Calculated properties

r2SCAN meta-GGA predicts that YNi2GaSi [P4/nmm] has a root-mean-square Fermi velocity of 0.49 ×10⁶ m/s, a logarithmic average phonon frequency ω_log of 16 meV, a ħω̄_2 of 21 meV, a product λ⟨ω²⟩ of electron-phonon coupling strength and mean-square phonon energy of 190 meV², a phonon energy at 50% of the integrated e-ph coupling strength λ of 16 meV and a maximum phonon energy of 46 meV.